Simulation summary

Formula & Case & Functional & Remark & Result \\
\hline
an isolated pair of neutral P and Bi atoms & lowest electronic state found, head-on collision, by centre-of-mass energy & scalar-relativistic Hartree-Fock & not checked against measurements; lacks spin-orbit coupling, which matters here & classical turning point at 1 eV 2.019 Å; classical turning point at 3 eV 1.883 Å; classical turning point at 10 eV 1.666 Å; classical turning point at 30 eV 1.421 Å; classical turning point at 100 eV 1.113 Å \\
gaseous SnH2I & name: dihydridoiodotin & B2GP-PLYP-D3(BJ)//ωB97X-D3(BJ) & not checked against measurements & IE_v 8.23 eV; adiabatic ionization energy 7.50 eV; EA (adiabatic) 2.65 eV \\
MoCl5 + Cl⁻ channel of DEA to gaseous MoCl6 & - & ωB97M-V//ωB97X-D3(BJ) & not checked against measurements; far from the other functionals & thermochemical reaction threshold ΔE(0 K) -2.66 eV \\
the Σ73 (981)[-111] symmetric tilt grain boundary in bcc W & - & DFT (r2SCAN) & this method missed its lab check & grain boundary formation energy 1.942 J/m2; grain boundary excess volume per unit area 0.16 Å \\
Al(Me-amd)Cl2 adsorbed on Al-terminated RuAl(100) & Me-amd: N,N'-dimethylacetamidinate & rev-vdW-DF2 & - & adsorption-induced change in zero-point energy 0.03 eV; q_Bader(ads) -0.54 e; adsorption-induced work function shift Δφ for a surface area of 1.07 nm² per adsorbate -0.47 eV; upper end of the adsorbate's harmonic vibrational spectrum 3066 cm-1 \\
cleavage of the Si-N bond in Si(NH2)3-NHSi(NH2)3 (a Si3N4 model cluster) by aqueous F⁻ & with 3 extra explicit water molecules and 1 M etchant, via an associative route & r2SCAN-D4/SMD//B3LYP-D4 & this method missed its lab check; ωB97M-V's Si-N barriers are far below those from measured etch rates & Gibbs free energy of activation ΔG‡ at 25 °C for the greatest climb from the reactants or any previously reached minimum 62.5 kJ/mol; common logarithm of the transition-state theory (TST) rate per bond per second in 1 molar etchant at 25 °C 1.8 \\
clean Mo(110) surface & reaction acetone → C3H5O* + H* (by C-H scission), surface cell area 1.12 nm², p = 10 Pa & transition-state theory on rev-vdW-DF2//r2SCAN+rVV10 & this method missed its lab check on sticking probabilities; the adsorbed molecule has a nearly broken bond & Arrhenius activation energy of the reaction from the adsorbed state at 250 °C 0.31 eV; lg(k/s⁻¹) for the reaction starting from the adsorbed state, 250 °C 9.8 \\
extra Al atom in ordinary-density amorphous SiO2 built by bond switching & Fermi energy at midgap & DFT (r2SCAN) & not checked against measurements; the glass is a bond-switching model & q of the most stable charge state 1 e \\
InGaZnO4 in the amorphous phase & 12 O atoms (those within 4 Å of the defect) at interstitial H (charge -1; as H on metal; nearest metals In at 1.9 Å, In at 2.2 Å, Ga at 2.6 Å, Ga at 2.6 Å and Zn at 2.8 Å) & DFT (r2SCAN) & not checked against measurements; a learned potential made the glass; usually not the lowest form at this charge; without the cell's charged background, about 0.2 eV higher per unit of positive charge & average O 1s XPS binding-energy shift (initial-state approximation, referenced to the same atoms without the defect) -0.12 eV \\
amorphous Al2O3 with 7.2×10¹⁴ OH/cm² & reaction [C6H5N]H* + Mo(NtBu)2(NMe2)2 → [C6H5N]Mo(NtBu)2(NMe2)* + HNMe2 (Mo(NtBu)2(NMe2)2 = bis(tert-butylimido)bis(dimethylamido)molybdenum) at a full inhibitor layer of aniline (bound by aniline + OH* → C6H6N* + H2O; 4.5 per nm²), less one molecule per cell,, 1.11 nm² surface unit cell & ωB97M-V//r2SCAN+rVV10 & not checked against measurements; one patch of a glass that a learned potential made; the slab has a lower form & transition-state energy relative to the separated reactants 1.42 eV; ΔEr for forming the adsorbed products from the non-interacting reactants 1.06 eV; reaction energy from the separated reactants to the separated products 0.88 eV \\
substitutional Cl at a top-layer Si site of the Si-terminated Mo3Si(110) surface & relaxed Cl position: off-site & BEEF-vdW on rescaled rev-vdW-DF2 geometries & the same calculation in rev-vdW-DF2 missed its lab check on pure metals & Cl-for-Si substitutional energy with μ(Cl) = E(HCl, gas) − ½E(H2, gas) and μ(Si) = E(solid Si) per atom 0.60 eV; ΔE_seg (this site minus the equivalent site at 3.2 Å depth) -4.87 eV \\
threefold-coordinated Si atom with one dangling bond and three N neighbours, near the interface between Si3N4 and the polar faces of GaN & amorphous Si3N4 on GaN(000-1) (N face), interface no. 2, 1.0 Å from the interface into the Si3N4 & hybrid DFT (HSE06) & one site in one model; this method missed its lab check & ε(+1/0) − E_VBM, GaN 3.06 eV; (+1/0) charge transition level below the CBM of GaN 0.15 eV; (+1/0) charge transition level above the VBM of amorphous Si3N4 2.75 eV; CTL (+1/0) depth below the a-Si3N4 CBM 1.70 eV \\
gas-phase reaction HfCl4 + cyclo[OSiH2OSiH2OSiH2] → Hf(OSiH2OSiH2OSiH2Cl)Cl3 & second reactant: a molecular model of a siloxane ring of three Si; surface modeled: silica & transition-state theory with Eckart tunneling on r2SCAN-D4//ωB97X-D3(BJ) & not checked against measurements & log10(k∞/cm³ molecule⁻¹ s⁻¹) at 100 °C -21.3; log10(k∞/cm³ molecule⁻¹ s⁻¹) at 200 °C -19.8; log10(k∞/cm³ molecule⁻¹ s⁻¹) at 300 °C -18.8; log10(k∞/cm³ molecule⁻¹ s⁻¹) at 400 °C -18.0 \\
atomic oxygen adsorbed on Al-terminated Al3Ta(110) & - & optB88-vdW//rev-vdW-DF2 & the same calculation in rev-vdW-DF2 missed its lab check & reaction energy of formation from gaseous H2O and gaseous H2 -1.73 eV \\
freestanding 6-cation-layer (001) slab cleaved from bulk C2/m β-Ga2O3 & 2×1 slab with H2O adsorbed on both sides, 5 per 37 Å² on each, indexed to a 12.2 × 3.0 × 5.8 Å cell & one-shot HSE06 on r2SCAN+rVV10 orbitals and geometries & this method missed its lab check; some molecules are loosely bound and turn easily; sensitive to the arrangement of H; the k-mesh can miss a band edge & mean bulk-based ionization potential (IP) of the top and bottom surfaces 9.09 eV \\
pristine TiN(100) & reaction [C6H6N]* + MoCp2H2 → H* + [C6H6N]MoH(C5H5)2 (MoCp2H2 = bis(cyclopentadienyl)dihydridomolybdenum) at a full inhibitor layer of aniline (bound by aniline → C6H6N* + ½ H2; 4.5 per nm²), surface cell area 1.78 nm², p = 10 Pa & transition-state theory on r2SCAN+rVV10 & not checked against measurements; from a constrained structure, not a true saddle; its electronic state is in doubt; with estimated vibrations & log10 of the first-order pre-exponential factor for reaction of the adsorbed species in s⁻¹ at 250 °C 12.3; lg(k/s⁻¹) for the reaction starting from the adsorbed state, 250 °C -35.4 \\
TiO2 (anatase, (101) surface, no adsorbates) & ordered monolayer of the amine C4H11N (R-NH2 → RNH2*, R = butyl) & optB88-vdW on rev-vdW-DF2 geometries & this kind of calculation missed its lab check & molecular areal density of lowest energy per molecule (candidates 2.58, 3.45 and 5.17) 2.58 molecules/nm² \\
interstitial O near the interface of SiO2 on Si(001) under 1.5% biaxial compression & 0.1 Å deep in the Si from interface 1, bonds to 2 Si at charge 0 vs. 2 Si at charge -2 & HISS & one site in one model; one charge is only metastable; the same calculation in HSE06 missed its lab check & 0/-2 CTL with respect to the VBM of Si 2.69 eV \\
Ga-doped polar orthorhombic ZrO2 (Pca2₁) with Ga on 6.25% of cation sites and charge-compensating vacancies on 1.56% of O sites & coherently strained (111) film, -1% biaxial, disorder represented by one Zr30Ga2O63 quasirandom cell, single ferroelectric domain, 1-axis long, 3-axis parallel to the fluorite-referenced polarization & DFT (LDA) & not checked against measurements; the polar phase is strongly distorted & e31 2.20 C/m²; e32 -2.59 C/m²; e15 0.01 C/m²; e24 1.83 C/m² \\
gas-phase dissociative electron attachment e⁻ + Pt(MeCp) → Pt + MeCp⁻ & - & ωB97M-V//ωB97X-D3(BJ) & not checked against measurements; far from the other functionals; a ground state's spin is unsure & thermochemical reaction threshold ΔE(0 K) 0.73 eV \\
O2 on clean Co(0001) & coverage 1.19 per nm², reacted: split into 2 × O (on Co), 1 O-O bond opened & vdW-DF2 & the same calculation in r2SCAN+rVV10 missed its lab check; other products may be lower & E_ads for reactive adsorption from the gas phase (negative if exothermic) -5.20 eV \\
HfF4(100) with a single extra HfF4 formula unit & reaction Hf* + 4 F* + 2 pyridine(g) → HfF4(py)2(g) (py = pyridine) at the added Hf atom (originally bonded to 6 F), surface unit cell of 1.52 nm² & r2SCAN+rVV10 & not checked against measurements & overall reaction energy per atom removed -0.16 eV \\
slab model of the antipolar orthorhombic Pbca ZrO2 (100) surface (free-standing, 6 cation layers) & indices referred to a 10.1 × 5.3 × 5.1 Å cell, in-plane lattice parameters optimized, as-cut areas used, clean surfaces & r2SCAN+rVV10 & not checked against measurements & lower principal in-plane strain from the bulk's lattice (positive if tensile) -0.52 %; higher principal in-plane strain from the bulk's lattice (positive if tensile) 1.21 %; energy gained by relaxing the in-plane lattice 4.7 meV per cation \\
gas-phase dissociation InMe2(SiCl3) → InMe(SiCl3) + CH3 & - & r2SCAN-D4//ωB97X-D3(BJ) & not checked against measurements & BDE at 0 K 2.39 eV \\